Calculated properties

compound, space group, method, shear modulus [GPa], Young's modulus [GPa], Poisson's ratio ν, crystal density [g cm⁻³], bulk modulus [GPa], A_U
Sc₃RhPd₂Ga₃, "P6̄2m, #189", DFT-r2SCAN, 43.4, 117, 0.34, 7.20, 118, 0.45